α-cristobalite SiO$_2$(101) terminated by 4.9 non-geminal single silanol groups per nm², reaction O-Ru(C5H5)* + H2O → O-Ru(OH)* + CpH (co-reactant's ligand exchange; following O-H* + RuCp2 → O-Ru(C5H5)* + CpH; the grafted Ru is bonded to one O and one OH of the surface), 1.63 nm² cell
functional: transition-state theory on ωB97M-V//r2SCAN+rVV10
remark: r2SCAN+rVV10 missed its lab check on barriers; a lower path may exist; a spin crossing wasn't calculated; the products lie above the transition state
base-10 logarithm of the per-site rate (s⁻¹, per free site) of barrier crossing from the gas at 1 Torr and 200 °C: -7.7
base-10 logarithm of the per-site rate (s⁻¹, per free site) of barrier crossing from the gas at 1 Torr and 300 °C: -6.2
base-10 logarithm of the per-site rate (s⁻¹, per free site) of barrier crossing from the gas at 1 Torr and 400 °C: -5.1
log10[k(100 °C)/s⁻¹], starting from the adsorbed state: -10.7
log10[k(200 °C)/s⁻¹], starting from the adsorbed state: -5.9
log10[k(300 °C)/s⁻¹], starting from the adsorbed state: -2.9

pyrrole adsorbed on hydroxylated monoclinic HfO2(-111), with 2.3 terminal OH and 2.3 bridging OH per nm², coverage 0.76 per nm², intact
functional: r2SCAN+rVV10
distortion energy of the surface on adsorption: 0.22 eV
adsorbate contribution to the deformation energy: 0.09 eV
adsorbate-surface interaction energy relative to the deformed fragments: -1.40 eV
non-local van der Waals contribution to the adsorption energy: -0.39 eV

Ta$_4$N$_3$ [I4/mmm, No. 139], diffusion of Ta-site W via Ta vacancies, an ordered alloy
functional: optB86b-vdW on r2SCAN geometries
remark: the same calculation in r2SCAN missed its lab check; a lower path may be missing
activation energy of diffusion at a fixed vacancy concentration: 3.85 eV

amorphous mixed oxide of indium, gallium and zinc in the atomic proportions 3:2:1, In atom (neighbours O at 2.16, 2.17, 2.18, 2.20, 2.22 and 2.31 Å; nearest metal Zn at 3.20 Å; 4.37 Å from the defect) at an O vacancy (charge +1; the missing O was bonded to 2 In and 1 Ga; nearest metals In at 1.8 Å, In at 2.1 Å, Ga at 2.3 Å, In at 3.0 Å and Ga at 3.4 Å)
functional: r2SCAN meta-GGA
remark: a learned potential made the glass; it may ionize in a larger cell; this form is never the stable one in HSE06
local s spin magnetization inside the PAW sphere: 0.003 electrons
atomic p spin population (PAW sphere): 0.000 electrons
l = 2 spin population in the atom's PAW augmentation sphere: 0.000 electrons

formation of rearranged SnCl$_2$(O$_2$CH)⁻ and neutral Cl by DEA to SnCl$_3$(O$_2$CH) in the gas phase
functional: r2SCAN-D4//ωB97X-D3(BJ)
remark: not checked against measurements
0 K thermochemical threshold energy: -0.41 eV

Fe in place of Ti paired with a vacancy of O at the head-to-tail 90° domain wall on (101) in tetragonal PbTiO3, charge +1, defect at (0.5, 0.5, 0.5) and (1, 0.5, 0.5) of the non-polar parent's cell, one defect per 89 Å² of wall
functional: r2SCAN on r2SCAN+rVV10 geometries
remark: not checked against measurements; the periodic cell distorts the wall's potential step; uncorrected for its images' field, which can attract the wall; a lower bound
overall activation energy for the domain wall to cross the defect, easier direction: 0.073 eV
largest overall uphill energy for the domain wall to get past the defect, harder of the two directions: 0.587 eV

amorphous mixed oxide of indium, gallium and zinc in the atomic proportions 1:2:1, Ga atom (bonded to 5 O at 1.89 to 2.02 Å), defect-free, quenched sample 1
functional: r2SCAN with semicore states
remark: such values missed their lab check; a learned potential made the glass
⁷¹Ga quadrupole coupling constant (C_Q): 15.8 MHz

monoclinic (P21/c) ZrO$_2$ where La and Ce occupy 6.25% and 3.12% of the cation sites and compensating vacancies occupy 1.56% of the O sites, stress-free, one quasi-random Zr29La2CeO63 cell
functional: r2SCAN+rVV10
effective coordination number of O: 3.3
mean interatomic distance from O to its bonded neighbors: 2.153 Å